Calculated properties

RPBE//rev-vdW-DF2 predicts that the surface reaction HF_ad → F_ad + H_ad on Mo(110) in the presence of 10.7 preadsorbed O per nm² (1.12 nm² surface supercell) (remark: the layer rearranges into a lower form than its reference; the layer has a lower arrangement that the search missed) has a reverse activation barrier from the separately adsorbed products of 1.81 eV. optB88-vdW//rev-vdW-DF2 gives the reaction Si2H6* → 2 SiH3* on Ru(0001) precovered with 11.8 Si per nm² (1.02 nm² cell) (remark: the same calculation in rev-vdW-DF2 missed its lab check on clean surfaces' barriers; the surface itself rearranges; the layer rearranges into a lower form than its reference; the layer has a lower arrangement that the search missed; a lower path, on which other bonds change too, may exist) a reverse activation barrier from the separately adsorbed products of 2.44 eV. rev-vdW-DF2 predicts that the surface reaction HCO_ads → CH_ads + O_ads on Rh(111) with 4.0 × 10¹⁴ cm⁻² of preadsorbed CHC (1.01 nm² surface supercell) (remark: this method missed its lab check on clean surfaces' barriers; the surface itself rearranges; counts from the reactant's rearranged layer) has a reverse activation barrier from the separately adsorbed products of 1.85 eV and a transition-state destabilization relative to the clean surface, both energies referenced to the gas (positive = less stable) of 0.46 eV. r²SCAN+rVV10//rev-vdW-DF2 predicts that Al(CH₃)₂Cl* dissociation to Al(CH₃)₂* + Cl* over Cu-precovered (21.9 nm⁻²), Al-terminated θ-CuAl₂(001) (1.46 nm² surface supercell) (remark: the same calculation in rev-vdW-DF2 missed its lab check on clean surfaces' barriers; the surface itself rearranges; the layer rearranges into a lower form than its reference; an adsorbed state may be short-lived; the layer has a lower arrangement that the search missed; the barrier may be too high, as the path starts above the reactants' lowest state; counts from the reactant's rearranged layer; the top may be too high, as its layer is in a higher form than the reactant's; the layer is metastable) has a reverse activation barrier from the separately adsorbed products of 0.53 eV.